Simulation summary

r2SCAN gives B(C) (next to 6 Ti) in HfTiGaC (space group P-3m1) (site fraction 1/8) a ΔE_sub of 1.30 eV.
r2SCAN gives CaNi2P4(100) surface (space group Fddd) (5.1 Å slab) a work function of 4.37 eV.
HSE06 gives MgIn2Te4 (space group Ama2) a volume of 36.1 A^3/atom.
AM05 gives RuRhPt2Al4 (space group P4mm) (remark: doubtful: it includes the strain energy of another functional's geometry) a formation energy from the elements of -0.91 eV atom⁻¹.